Simulation summary

Calculations on an O vacancy with added S (charge 0; 1.5 Å into the amorphous InGaZnO4 from the interface; nearest its centre are S at 0.0 Å, In at 2.5 Å and In at 2.5 Å) in a stack of a-SiO<sub>2</sub>-coated a-InGaZnO<sub>4</sub> with PBEsol on HSE06 geometries (remark: atoms' shifts narrowly missed their lab check; one small model of the interface) yield an initial-state ΔBE(In 3d) due to the defect (avg. of 2 atoms, 2.5 Å from defect center) of 0.23 eV, an initial-state contribution to the defect-induced Zn 2p binding-energy shift of an atom 2.6 Å from the defect's center of 0.05 eV, an initial-state contribution to the defect-induced In 3d binding-energy shift of an atom 2.6 Å from the defect's center of 0.12 eV, an initial-state contribution to the defect-induced O 1s binding-energy shift of an atom 2.9 Å from the defect's center of -0.08 eV, an initial-state contribution to the defect-induced O 1s binding-energy shift of an atom 3.0 Å from the defect's center of -0.21 eV and an initial-state contribution to the defect-induced O 1s binding-energy shift of an atom 3.1 Å from the defect's center of -0.04 eV.

Calculations on CH<sub>4</sub>/α-cristobalite SiO<sub>2</sub>(101) with 4.9 NH<sub>2</sub> nm⁻² (coverage 0.61 per nm², intact) with ωB97M-V//r2SCAN+rVV10 (remark: not checked against measurements; the surface is metastable, as it has a lower form) yield an E<sub>ads</sub> (negative for stable adsorption) of -0.21 eV.